Computed values

1. the second intermediate in the aqueous cleavage of the Si-Si bond of Si(SiH3)(OH)2-SiH3 (a cluster model of silicon) by OH⁻, 4 further explicit waters, etchant at 1 mol/L, associative path; at this point: with the bond broken and a new group on the center: ωB97M-V/SMD//B3LYP-D4 IAO net charge q(Si) of the central atom 1.51 e, IAO-derived partial atomic charge on the Si being displaced -0.27 e
2. second intermediate in the aqueous cleavage of the Si-H bond of SiH2(GeH3)-H (a cluster model of SiGe) by OH⁻ with N(CH3)4⁺, 3 further explicit waters, etchant at 1 mol/L, its parts already together, associative path; at this point: with the bond broken and a new group on the center: ωB97M-V/SMD//B3LYP-D4 IAO net charge q(Si) of the central atom 0.90 e, IAO-derived partial atomic charge on the H being displaced -0.51 e, Wiberg index of the Si–O bond just formed 0.79
3. third intermediate in the aqueous cleavage of the Si-Si bond of SiF3-SiH(SiH3)2 (a cluster model of silicon) by OH⁻, 3 further explicit waters, etchant at 1 mol/L, associative path; at this point: with the bond broken and a new group on the center: ωB97M-V/SMD//B3LYP-D4 IAO net charge q(Si) of the central atom 2.06 e, IAO-derived partial atomic charge on the Si being displaced -0.40 e, Wiberg index of the Si–O bond just formed 1.01
4. the second intermediate in the aqueous cleavage of the Si-Si bond of SiHF-Si on an edge of a ten-atom cage cut from silicon and capped with H, as on a (100) face (a cluster model of silicon) by water (helped by H3PO4), 3 further explicit waters, etchant at 1 mol/L, associative path; at this point: with the bond broken and a new group on the center: ωB97M-V/SMD//B3LYP-D4 IAO net charge q(Si) of the central atom 1.29 e, IAO-derived partial atomic charge on the Si being displaced -0.36 e, Wiberg index of the Si–O bond just formed 0.76
5. third transition state in the aqueous cleavage of the Si-Si bond of Si(OH)3-Si(SiH3)(GeH3)2 (a cluster model of SiGe) by HF, 3 further explicit waters, etchant at 1 mol/L, associative path; at this point: H transfer: ωB97M-V/SMD//B3LYP-D4 IAO net charge q(Si) of the central atom 2.00 e, IAO-derived partial atomic charge on the Si being displaced -0.34 e
6. second intermediate in the aqueous cleavage of the Si-Sb bond of Si(OH)3-SbH2 (a cluster model of antimony-doped silicon) by OH⁻, 3 further explicit waters, etchant at 1 mol/L, associative path; at this point: with the bond broken and a new group on the center: ωB97M-V/SMD//B3LYP-D4 IAO net charge q(Si) of the central atom 1.94 e, IAO-derived partial atomic charge on the Sb being displaced -0.56 e
7. the fifth intermediate in the aqueous cleavage of the Si-H bond of SiH(NH2)2-H (a cluster model of hydrogen-rich nitride or polysilazane) by water, 3 further explicit waters, in pure water, associative path; at this point: with the bond broken and a new group on the center: ωB97M-V/SMD//B3LYP-D4 IAO net charge q(Si) of the central atom 1.59 e, IAO-derived partial atomic charge on the H being displaced -0.55 e
8. INT3 for the aqueous F⁻ cleavage of the Si-Ge bond in the SiF3-Ge(GeH3)3 cluster model of SiGe, 3 further explicit waters, etchant at 1 mol/L, associative path; at this point: with the bond broken and a new group on the center: ωB97M-V/SMD//B3LYP-D4 IAO net charge q(Si) of the central atom 2.08 e, IAO-derived partial atomic charge on the Ge being displaced -0.43 e, Wiberg index of the Si–O bond just formed 0.58